DFT results

MgYAgAu (I4/mmm, #139) / DFT (LDA) (remark: doubtful: it includes the strain energy of another functional's geometry) / ΔH_mix relative to MgYAu2 (P4/mmm) and MgYAg2 (P4/mmm) -11.20 meV/atom